Calculated properties

alpha-Al2O3, Si–Ca complex (Si(Al)–Ca(Al)), charge -1, spin 1/2, about C1 symmetry, nucleus: Si with 3 O at 1.67 to 1.75 Å, part of the defect and with the most spin | HSE06 (remark: this charge is never the stable one) | Voronoi spin population of the atom 0.510 electrons | spin-up minus spin-down s occupation in the atom's PAW sphere 0.255 electrons | site-projected net spin of p character (PAW sphere) 0.139 electrons | integrated d spin density inside the atomic PAW sphere 0.007 electrons
Br-doped Cu(111)/bcc Ta(110) coincidence interface, 1 solute per 0.78 nm², 14:10 surface unit cell match, twist angle 10.2°, Ta strain 3.1% and -2.7% | r2SCAN (remark: this method missed its lab check; an idealized interface, with no sites tried inside the Ta; the conductor would break within itself first) | change in ideal work of separation per segregant atom, Rice-Wang thermodynamic model, segregant on the Ta fracture surface (negative if embrittling) -4.69 eV | segregation-induced change in ideal work of fracture per unit area, solute ending up on the Ta fracture surface -0.97 J m-2
amorphous InZnO_x (In/Zn = 1/2), O atom (bonded to 1 In and 3 Zn at 1.94 to 2.10 Å), defect-free quenched configuration #6 | HSE06 on r²SCAN geometries (remark: such values missed their lab check; a learned potential made the glass) | C_Q(¹⁷O) -1.73 MHz
amorphous InZnO_x (In/Zn = 1/1), Zn atom (bonded to 5 O at 1.96 to 2.15 Å), defect-free quenched configuration #5 | HSE06 on r²SCAN geometries (remark: such values missed their lab check; a learned potential made the glass) | ⁶⁷Zn quadrupole coupling constant (C_Q) 14.5 MHz
plasma-free ALD of NiAl on Al/Ni-terminated NiAl(110) using (η3-allyl)(η5-cyclopentadienyl)nickel followed by Al(CH3)3 and then H2, doses: 10 Pa for 2 s then 100 Pa for 10 s then 100 Pa for 10 s, with 5 s purges | a mean-field microkinetic model on rev-vdW-DF2 (worse than guessing on published processes) (remark: this model missed its lab check; the model has no sink for the precursor's carbon, so any that stays limits growth; no growth of NiAl, with solid C favoured; that may be false, as this functional puts deposition too far uphill) | net Al deposition per ALD cycle at 100 °C 0.015 atoms/nm² | net Ni deposition per ALD cycle at 100 °C 0.036 atoms/nm²
SiH2Cl2* → SiH2Cl* + Cl* on Si-terminated tetragonal WSi2(112) with 8.0 Cl/nm² preadsorbed, periodic surface cell of 1.24 square nanometres | harmonic transition-state theory on RPBE//rev-vdW-DF2 (remark: the layer has a lower arrangement that the search missed; the barrier may be too high, as the path starts above the reactants' lowest state; the surface itself rearranges; counts from the reactant's rearranged layer; the top may be too high, as its layer is in a higher form than the reactant's; may include a further rebuilding of the surface) | log₁₀ of the reaction probability per gas-surface collision at 300 °C, without blocking by the layer -33.2
reaction Ir(CH2CHCHCH2)(Cp)* → Ir(CH2CHCHCH2)* + (Cp)* on Ir(211) precovered with 5.5 H per nm², periodic surface cell of 1.82 square nanometres | rev-vdW-DF2 (remark: this method missed its lab check on clean surfaces' barriers; the barrier may be far too high, as the path may not begin at the reactant's lowest pose; the clean surface was searched harder than the layer; DFT didn't follow the whole path; the clean surface's value is doubtful; it binds differently on the clean surface) | transition-state destabilization relative to the clean surface, both energies referenced to the gas (positive = less stable) 2.62 eV
amorphous HfO2/amorphous SiO2 heterostructure, Hf atom (bonded to 6 O at 1.94 to 2.23 Å; 4.2 Å from the defect's centre; 1.1 Å into the amorphous HfO2 from the interface) at interstitial O (charge -2; 1.4 Å into the amorphous SiO2 from the interface) in a stack | r²SCAN ΔSCF on HSE06 geometries (remark: atoms' shifts narrowly missed their lab check; one small model of the interface; includes a wider rearrangement of the stack; a lower structure may be missing; the frozen core made Hf's shifts 21% too large in test molecules) | EB(Hf 4f, with defect) − EB(Hf 4f, same atom without defect) -0.77 eV
A-type La2O3, Sn on the La site (Sn(La)), charge 0, spin 1/2, about C3v symmetry, nucleus: O with 4 La at 2.36 to 2.47 Å, 3.95 Å from the atom with the most spin | r²SCAN on HSE06 geometries (remark: this charge is never the stable one; in a test radical the isotropic part was over 25% off the all-electron value) | isotropic hyperfine interaction with the oxygen-17 nucleus -3.74 MHz | axial component of the ¹⁷O hyperfine tensor, (A∥ − A_iso)/2 -1.98 MHz
bond-breaking step RuCl4* → RuCl3* + chlorine adatom on ruthenium (0001) with a preadsorbed NH density of 7.9 nm⁻², periodic surface cell of 1.02 square nanometres | harmonic transition-state theory on RPBE//rev-vdW-DF2 (remark: no saddle, and the path may rise further; may be too fast, as any rise to the separated fragments isn't counted) | log10(kf/s⁻¹) at 200 °C 10.9 | log10(kf/s⁻¹) at 300 °C 11.3 | log10(kf/s⁻¹) at 400 °C 11.6 | log₁₀ of the reaction probability per gas-surface collision at 300 °C, without blocking by the layer 0.0
CH3CH(CH3)O* → CH3C(CH3)O* + H* on Co(0001) | harmonic transition-state theory on r²SCAN+rVV10//rev-vdW-DF2 (remark: the same calculation in rev-vdW-DF2 missed its lab check on barriers) | log10(kf/s⁻¹) at 200 °C 4.1 | log10(kf/s⁻¹) at 300 °C 5.6 | log10(kf/s⁻¹) at 400 °C 6.7 | log10 of the reverse rate constant in s⁻¹ at 300 °C, per site at unit coverages 7.6
bare GaAs(110) surface, C atom (bonded to 2 F and C, and to Ga of the surface) of intact adsorbed hexafluorobutadiene, surface coverage 0.74 nm⁻² | r²SCAN ΔSCF on r²SCAN+rVV10 geometries (remark: not checked against measurements) | C 1s binding energy shift relative to C bonded to 2 F and C in gas-phase C4F6 -3.03 eV | ΔBE_initial-state(C 1s) vs. C bonded to 2 F and C in C4F6(g) -1.05 eV | C 1s BE shift due to final-state effects (ref. C bound to 2 F and C in C4F6 vapour) -1.98 eV